DFT results

Calculations on the etch step (*Ge)SiH2F + HCl(g) → *GeH + SiH2ClF(g) (HCl breaking the last Si-Ge back bond) on Ge(111), with one H on each top Ge atom (1.25 nm² cell) with r2SCAN+rVV10 yield a zero-point contribution to the activation barrier measured from the adsorbed reactant of -0.04 eV, a zero-point energy difference, transition state minus isolated reactants of -0.01 eV, a change in zero-point energy upon adsorption, before reaction of 0.03 eV and a zero-point energy correction to the reaction energy from separated reactants to separated products of 0.05 eV.
Calculations on the reaction O-Zr(NEtMe)3* + NH2 → O-Zr(NEtMe)2(NMeCHMe)* + NH3 (hydrogen abstraction by a radical; following O-H* + Zr(NEtMe)4 → O-Zr(NEtMe)3* + HNEtMe; the grafted Zr is bonded to one O and one OH of the surface) on α-cristobalite SiO2(101) with 4.9 single silanols per nm² (1.63 nm² cell) with r2SCAN+rVV10 (remark: the saddle may be that of another motion) yield a zero-point vibrational energy (ZPVE) correction to the barrier from the adsorbed state of -0.01 eV and a zero-point correction to ETS − E(separated reactants) of 0.04 eV.
With r2SCAN+rVV10, we obtain for the reaction SnH3* + H* → SnH2* + H2(g) (elimination from an adsorbed fragment; the group's H leaves with the other site's H) at two bonded surface atoms (Si-SnH3 and Si-H) on otherwise hydrogen-terminated Si(110) surface (in-plane supercell area of 1.25 nm²) a ΔE_ZPE for the activation barrier of -0.07 eV.
Calculations on the etch step (*N)3SiF + HCl(g) → (*N)2SiClF + *NH (HCl breaking the Si-N back bond) on β-Si3N4(10-10) with 4.5 NH2 and 4.5 NH per nm² (1.32 nm² cell) with r2SCAN+rVV10 (remark: a proton is already shared or passed in the adsorbed state) yield a zero-point contribution to the activation barrier measured from the adsorbed reactant of -0.05 eV and a change in zero-point energy upon adsorption, before reaction of 0.17 eV.